Computed values

compound & symmetry & functional & result \\
\hline
Mo4MgGeC2 & P-6m2 & DFT-PBEsol & elastic tensor component C$_{33}$ 288.3 GPa; elastic tensor component C$_{44}$ 114.2 GPa; Hill-averaged Poisson ratio 0.248; polycrystalline P-wave velocity 6.431 km s⁻¹; polycrystalline transverse sound velocity 3.723 km s⁻¹; Debye temperature from elastic constants 515.6 K \\
tetragonal CaSr$_3$Zn$_2$ & P4mm & DFT-PBEsol & elastic tensor component C$_{33}$ 33.61 GPa; elastic tensor component C$_{44}$ 14.67 GPa; free-carrier plasma energy averaged over all directions 3.713 eV; ħω_p,ab 3.787 eV; Drude plasma frequency for light polarized along c 3.561 eV; ρ × λ (directional average) 18.61 10⁻¹⁶ Ω m² \\
tetragonal RuNi$_3$Al$_4$ & P4/mmm & DFT-HSE06 & elastic tensor component C$_{33}$ 351.8 GPa; elastic tensor component C$_{44}$ 113.6 GPa; Hill-averaged Poisson ratio 0.250; polycrystalline P-wave velocity 7.057 km s⁻¹; polycrystalline transverse sound velocity 4.074 km s⁻¹; Debye temperature from elastic constants 585.3 K \\
Pb5SeTe4 & R-3m & DFT-PBEsol & elastic tensor component C$_{33}$ 66.25 GPa; elastic tensor component C$_{44}$ 45.75 GPa; Hill-averaged Poisson ratio 0.252; polycrystalline P-wave velocity 3.159 km s⁻¹; polycrystalline transverse sound velocity 1.819 km s⁻¹; Debye temperature from elastic constants 188.8 K \\
tetragonal Ta$_3$WMo$_2$ & P4/mmm & DFT-PBEsol & elastic tensor component C$_{33}$ 397.7 GPa; elastic tensor component C$_{44}$ 67.53 GPa; free-carrier plasma energy averaged over all directions 7.850 eV; ħω_p,ab 8.083 eV; Drude plasma frequency for light polarized along c 7.362 eV; ρ × λ (directional average) 6.992 10⁻¹⁶ Ω m² \\
tetragonal PbGe$_{13}$ & I$\bar{4}$m2 & DFT-PBEsol & elastic tensor component C$_{33}$ 97.98 GPa; elastic tensor component C$_{44}$ 45.82 GPa; Hill-averaged Poisson ratio 0.249; polycrystalline P-wave velocity 4.415 km s⁻¹; polycrystalline transverse sound velocity 2.552 km s⁻¹; Debye temperature from elastic constants 292.3 K \\
Ti4ZnInP2 & P-6m2 & DFT-HSE06 & elastic tensor component C$_{33}$ 177.7 GPa; elastic tensor component C$_{44}$ 82.14 GPa; Hill-averaged Poisson ratio 0.258; polycrystalline P-wave velocity 6.086 km s⁻¹; polycrystalline transverse sound velocity 3.474 km s⁻¹; Debye temperature from elastic constants 445.7 K \\
CrGa2 & P6/mmm & DFT-PBEsol & elastic tensor component C$_{33}$ 200.1 GPa; elastic tensor component C$_{44}$ 23.27 GPa; maximum spin magnetic moment on a single atom 2.823 Bohr magnetons \\
tetragonal Zn$_4$Se$_2$STe & I$\bar{4}$2m & DFT-PBEsol & elastic tensor component C$_{33}$ 87.31 GPa; elastic tensor component C$_{44}$ 39.85 GPa; highest Gamma-point phonon wavenumber of the calculated cell 296.2 cm-1; ΔE$_{mix}$ vs. I$\bar{4}$2m Zn$_4$Se$_3$Te and I$\bar{4}$2m Zn$_4$S$_3$Te -2.644 meV/atom; Hill-averaged Poisson ratio 0.304; polycrystalline P-wave velocity 4.397 km s⁻¹ \\
tetragonal MgYScNi$_2$ & I$\bar{4}$m2 & DFT-PBEsol & elastic tensor component C$_{33}$ 140.7 GPa; elastic tensor component C$_{44}$ 2.44 GPa; Hill-averaged Poisson ratio 0.437 \\
Zr4CdAg & P4/mmm & DFT-PBEsol & elastic tensor component C$_{33}$ 138.3 GPa; elastic tensor component C$_{44}$ 56.11 GPa; free-carrier plasma energy averaged over all directions 3.737 eV; ħω_p,ab 3.744 eV; Drude plasma frequency for light polarized along c 3.723 eV; ρ × λ (directional average) 14.17 10⁻¹⁶ Ω m² \\
tetragonal LaSc$_2$Ga$_2$ & I4/mmm & DFT-PBEsol & elastic tensor component C$_{33}$ 127.2 GPa; elastic tensor component C$_{44}$ 44.80 GPa; free-carrier plasma energy averaged over all directions 2.956 eV; ħω_p,ab 2.628 eV; Drude plasma frequency for light polarized along c 3.522 eV; ρ × λ (directional average) 20.39 10⁻¹⁶ Ω m² \\
hexagonal NbAuB & P$\bar{6}$2m & DFT-PBEsol & elastic tensor component C$_{33}$ 301.4 GPa; elastic tensor component C$_{44}$ 128.9 GPa; Hill-averaged Poisson ratio 0.327; polycrystalline P-wave velocity 5.402 km s⁻¹; polycrystalline transverse sound velocity 2.742 km s⁻¹; Debye temperature from elastic constants 386.8 K \\
hexagonal Zr$_2$OS & P6$_3$/mmc & DFT-PBEsol & elastic tensor component C$_{33}$ 284.8 GPa; elastic tensor component C$_{44}$ 136.1 GPa; Hill-averaged Poisson ratio 0.293; polycrystalline P-wave velocity 6.707 km s⁻¹; polycrystalline transverse sound velocity 3.631 km s⁻¹; Debye temperature from elastic constants 497.7 K \\
hexagonal TiNiSi & P6$_3$mc & DFT-PBEsol & elastic tensor component C$_{33}$ 250.3 GPa; elastic tensor component C$_{44}$ 113.2 GPa; free-carrier plasma energy averaged over all directions 1.577 eV; ħω_p,ab 1.750 eV; Drude plasma frequency for light polarized along c 1.158 eV; ρ × λ (directional average) 42.62 10⁻¹⁶ Ω m² \\
MgNi2AuN & P4/mmm & SG4 & elastic tensor component C$_{33}$ 257.7 GPa; elastic tensor component C$_{44}$ 48.05 GPa; free-carrier plasma energy averaged over all directions 3.755 eV; ħω_p,ab 3.584 eV; Drude plasma frequency for light polarized along c 4.076 eV; ρ × λ (directional average) 11.44 10⁻¹⁶ Ω m² \\
rhombohedral Nb$_2$GaAl$_3$ & R$\bar{3}$m & DFT-PBEsol & elastic tensor component C$_{33}$ 288.7 GPa; elastic tensor component C$_{44}$ 92.73 GPa; Hill-averaged Poisson ratio 0.245; polycrystalline P-wave velocity 6.697 km s⁻¹; polycrystalline transverse sound velocity 3.890 km s⁻¹; Debye temperature from elastic constants 516.2 K \\
trigonal Mg$_2$LaS$_3$ & P$\bar{3}$m1 & DFT-PBEsol & elastic tensor component C$_{33}$ 141.0 GPa; elastic tensor component C$_{44}$ 54.40 GPa; Hill-averaged Poisson ratio 0.256; polycrystalline P-wave velocity 5.891 km s⁻¹; polycrystalline transverse sound velocity 3.376 km s⁻¹; Debye temperature from elastic constants 413.1 K \\
La2Al2S & R-3m & DFT-HSE06 & elastic tensor component C$_{33}$ 89.41 GPa; elastic tensor component C$_{44}$ 55.25 GPa; Hill-averaged Poisson ratio 0.213; polycrystalline P-wave velocity 5.332 km s⁻¹; polycrystalline transverse sound velocity 3.220 km s⁻¹; Debye temperature from elastic constants 360.4 K \\
tetragonal HfW$_2$VC$_4$ & P4/mmm & DFT-PBEsol & elastic tensor component C$_{33}$ 746.6 GPa; elastic tensor component C$_{44}$ 177.1 GPa; Hill-averaged Poisson ratio 0.235; polycrystalline P-wave velocity 6.935 km s⁻¹; polycrystalline transverse sound velocity 4.082 km s⁻¹; Debye temperature from elastic constants 618.3 K \\
Si5Ge3Sn2 & R3m & DFT-PBEsol & elastic tensor component C$_{33}$ 149.1 GPa; elastic tensor component C$_{44}$ 39.21 GPa; Hill-averaged Poisson ratio 0.256; Vickers hardness predicted by an empirical model 6.100 GPa; polycrystalline P-wave velocity 5.405 km s⁻¹; polycrystalline transverse sound velocity 3.095 km s⁻¹ \\
trigonal Sn$_3$TiS$_7$Te & P3m1 & r2SCAN+D3(BJ) & elastic tensor component C$_{33}$ 30.53 GPa; elastic tensor component C$_{44}$ 9.27 GPa; Hill-averaged Poisson ratio 0.241 \\
tetragonal ZrTiPd$_2$Si$_4$ & P4mm & DFT-PBEsol & elastic tensor component C$_{33}$ 203.2 GPa; elastic tensor component C$_{44}$ 96.69 GPa; Hill-averaged Poisson ratio 0.251; polycrystalline P-wave velocity 6.339 km s⁻¹; polycrystalline transverse sound velocity 3.656 km s⁻¹; Debye temperature from elastic constants 488.6 K \\
Ti4C2PS & P-6m2 & DFT-PBEsol & elastic tensor component C$_{33}$ 377.9 GPa; elastic tensor component C$_{44}$ 186.2 GPa; Hill-averaged Poisson ratio 0.214; polycrystalline P-wave velocity 9.007 km s⁻¹; polycrystalline transverse sound velocity 5.434 km s⁻¹; Debye temperature from elastic constants 777.7 K \\